HfSnS₂Se₂ (Pm), 2D sheet, 1-layer slab by r²SCAN+rVV10 (remark: doubtful: it includes the strain energy of another functional's geometry) => formation energy per atom -0.99 eV atom⁻¹
ScInSiGeO₇ (P1) by RPBE (remark: doubtful: it includes the strain energy of another functional's geometry) => formation energy per atom -2.18 eV atom⁻¹
HfTiBr₈ (P2) by PBE+D3(BJ) => formation energy per atom -1.53 eV atom⁻¹
Ta₃MoWC₅ (Imm2) by PET-MAD-S 1.6 (machine-learned potential) => formation energy per atom -0.38 eV atom⁻¹
Cs2Ge2I3Br3 (Cm) by DFT-LDA => formation energy per atom -1.29 eV atom⁻¹
TaIrSi (Pnma) by optB88-vdW (remark: doubtful: it includes the strain energy of another functional's geometry) => formation energy per atom -0.68 eV atom⁻¹
Hf3TiC4 (R-3m) by SevenNet-l3i5 (machine-learned potential) => formation energy per atom -0.95 eV atom⁻¹
MgCdZnO₃ (Cm) by SevenNet-l3i5 (machine-learned potential) => formation energy per atom -1.66 eV atom⁻¹
WP2 (C2/m) by PET-OMAD-S (machine-learned potential) => formation energy per atom -0.49 eV atom⁻¹
GeSb2S2Te2 (R3m) by rSCAN (remark: doubtful: it includes the strain energy of another functional's geometry) => formation energy per atom -0.14 eV atom⁻¹
SrCaPbSnO6 (Cm) by SevenNet-0+D3(BJ) (machine-learned potential) => formation energy per atom -2.10 eV atom⁻¹
TiTaGe₂Si₂ (C2) by DFT (PBEsol) => formation energy per atom -0.50 eV atom⁻¹